HSE predicts that C₁₃H₁₀NO₂P (No. 5) has a calculated band gap Eg of 4.37 eV.